Mo2TiTaP4 [Pmm2] was studied in DFT (r2SCAN), where its crystal density equals 7.566 g/cc, its average nearest-neighbour interatomic distance equals 2.466 Å, its lattice constant a equals 3.261 Å, its cell parameter along the b axis equals 6.466 Å, its lattice constant c equals 5.669 Å and its mean bond length between the Ti site and its 6 nearest neighbours equals 2.470 Å.
RbCsS [F-43m] was studied in DFT (r2SCAN), where its crystal density equals 3.260 g/cc, its average nearest-neighbour interatomic distance equals 3.460 Å, its lattice constant a equals 7.991 Å and its mean bond length between the S site and its 8 nearest neighbours equals 3.460 Å.